DFT results

Q: What does DFT (r2SCAN) give for an O atom (of a hydroxyl; neighbours Ga at 1.88 Å (which has 4 O), Ga at 1.91 Å (5 O); H at 0.997 Å; 1.0 Å from the defect) at interstitial H (charge +1; as a hydroxyl; nearest metals Ga at 2.5 Å, Ga at 2.6 Å, Ga at 2.6 Å, Ga at 2.7 Å and Ga at 3.3 Å) in amorphous ternary oxide containing gallium and zinc in a mole ratio of 5 to 1 (remark: not checked against measurements; a learned potential made the glass; includes a lasting rearrangement of the glass; without the cell's charged background, about 0.2 eV higher per unit of positive charge; with the core hole its sign may differ)?
A: The initial-state O 1s core-level binding energy shift relative to the O average in the defect-free film is 0.45 eV and the O 1s binding energy shift in the initial-state approximation, relative to the same atom without the defect is 0.33 eV.

Task: estimate the DFT (r2SCAN) result for an O atom (bonded to 2 In and 2 Ga; 3.34 Å from the defect) at an O vacancy (charge 0; the missing O was bonded to 1 In and 2 Ga; nearest metals In at 1.8 Å, Ga at 1.8 Å, Ga at 2.7 Å, Ga at 3.0 Å and In at 3.6 Å) in amorphous ternary oxide containing indium and gallium in a mole ratio of 2 to 1 (remark: not checked against measurements; a learned potential made the glass; the structure isn't a minimum in HSE06; it may ionize in a larger cell; with the core hole its sign may differ).
Answer: initial-state O 1s core-level binding energy shift relative to the O average in the defect-free film 0.26 eV and O 1s binding energy shift in the initial-state approximation, relative to the same atom without the defect -0.12 eV

Q: What does DFT (r2SCAN) give for an O atom (neighbours Ga at 1.84 Å (which has 4 O), Ga at 1.89 Å (4 O), Ga at 2.15 Å (3 O); 3.27 Å from the defect) at an O vacancy holding one H (charge -1; as H on metal; the missing O was bonded to 1 In and 2 Ga; nearest metals In at 1.7 Å, Ga at 1.9 Å, Ga at 1.9 Å, Ga at 3.2 Å and Ga at 3.6 Å) in amorphous InGaZnO_x (In/Ga/Zn molar ratio 1/4/1) (remark: not checked against measurements; a learned potential made the glass; metals trap two of the electrons, and in HSE06 such forms are almost never as stable as charge +1; without the cell's charged background, about 0.2 eV higher per unit of positive charge; with the core hole its sign may differ)?
A: The initial-state O 1s core-level binding energy shift relative to the O average in the defect-free film is 0.20 eV and the O 1s binding energy shift in the initial-state approximation, relative to the same atom without the defect is -0.53 eV.

Q: What does DFT (r2SCAN) give for an O atom (bonded to 3 In and 1 Zn; 3.00 Å from the defect) at an O vacancy (charge +2; the missing O was bonded to 2 In and 2 Zn; nearest metals Zn at 2.1 Å, In at 2.3 Å, Zn at 2.5 Å, In at 3.0 Å and In at 3.6 Å) in amorphous In-Zn oxide (In:Zn = 1:1) (remark: not checked against measurements; a learned potential made the glass; includes a lasting rearrangement of the glass; without the cell's charged background, about 0.2 eV higher per unit of positive charge; with the core hole its sign may differ)?
A: The initial-state O 1s core-level binding energy shift relative to the O average in the defect-free film is 0.23 eV and the O 1s binding energy shift in the initial-state approximation, relative to the same atom without the defect is -0.11 eV.

Q: What does DFT (r2SCAN) give for an O atom (bonded to 3 In and 1 Zn; 3.00 Å from the defect) at interstitial H (charge -1; as H on metal; nearest metals Zn at 1.7 Å, Zn at 1.7 Å, Zn at 2.1 Å, Zn at 2.6 Å and In at 3.1 Å) in amorphous ternary oxide containing indium and zinc in a mole ratio of 1 to 5 (remark: not checked against measurements; a learned potential made the glass; usually not the lowest form at this charge; without the cell's charged background, about 0.2 eV higher per unit of positive charge; with the core hole its sign may differ)?
A: The initial-state O 1s core-level binding energy shift relative to the O average in the defect-free film is 0.16 eV and the O 1s binding energy shift in the initial-state approximation, relative to the same atom without the defect is 0.27 eV.

Task: estimate the DFT (r2SCAN) result for an O atom (bonded to 1 In, 1 Ga and 1 Zn; 3.43 Å from the defect) at an O vacancy (charge +2; the missing O was bonded to 1 In, 1 Ga and 1 Zn; nearest metals Zn at 1.8 Å, In at 2.3 Å, Ga at 2.5 Å, Ga at 3.5 Å and In at 4.0 Å) in a-InGaZnO4 at a low density of 5.24 g/cm³ (remark: not checked against measurements; a learned potential made the glass; includes a lasting rearrangement of the glass; without the cell's charged background, about 0.2 eV higher per unit of positive charge; with the core hole its sign may differ).
Answer: initial-state O 1s core-level binding energy shift relative to the O average in the defect-free film 0.36 eV and O 1s binding energy shift in the initial-state approximation, relative to the same atom without the defect 0.63 eV

Q: What does DFT (r2SCAN) give for an O atom (bonded to 2 Ga and 1 Zn; 2.45 Å from the defect) at an O vacancy holding two H (charge +2; as one H on metal and a hydroxyl; the missing O was bonded to 2 Ga and 1 Zn; nearest metals Ga at 1.7 Å, Ga at 1.9 Å, Zn at 2.3 Å, Zn at 2.7 Å and Ga at 3.4 Å) in amorphous ternary oxide containing gallium and zinc in a mole ratio of 1 to 1 (remark: not checked against measurements; a learned potential made the glass; without the cell's charged background, about 0.2 eV higher per unit of positive charge; with the core hole its sign may differ)?
A: The initial-state O 1s core-level binding energy shift relative to the O average in the defect-free film is -0.18 eV and the O 1s binding energy shift in the initial-state approximation, relative to the same atom without the defect is 0.13 eV.

Task: estimate the DFT (r2SCAN) result for an O atom (bonded to 2 Ga and 2 Zn; 2.66 Å from the defect) at an O vacancy (charge +2; the missing O was bonded to 2 Ga and 2 Zn; nearest metals Ga at 2.1 Å, Ga at 2.3 Å, Zn at 2.4 Å, Zn at 2.7 Å and Ga at 3.6 Å) in amorphous Ga-Zn oxide (Ga:Zn = 2:1) (remark: not checked against measurements; a learned potential made the glass; without the cell's charged background, about 0.2 eV higher per unit of positive charge; with the core hole its sign may differ).
Answer: initial-state O 1s core-level binding energy shift relative to the O average in the defect-free film 0.11 eV and O 1s binding energy shift in the initial-state approximation, relative to the same atom without the defect 0.38 eV